Computed values

| crystal | space group | theory | width of the hyperbolic region [eV] | mean ε2 over 800–2500 nm (interband only, no Drude term) |
|---|---|---|---|---|
| MgNiRuP2 | I-4m2 | r2SCAN meta-GGA | 0.00 | 34 |